Calculated properties

At the RPBE ΔSCF on r2SCAN+rVV10 geometries level, a surface Mo atom (bonded to O and 10 Mo, and to N of the adsorbate; 0.9 Å below the adsorbate-free surface's top heavy atom; one of 2 alike) beside intact adsorbed Hf(NMe2)4 on Mo(110), with half a layer of O in threefold hollows (2×1) (coverage 0.89 per nm²) (remark: its lab check passed, but had no case like this; partly dissociated, with a bond stretched by over 18%; at best metastable, as a reacted form is lower) shows a Mo 3d5/2 binding energy (referenced to the Fermi level, calibrated to one measured line) of 228.05 eV and a Mo 3d5/2 relative binding energy (substrate line set to zero) of 0.15 eV.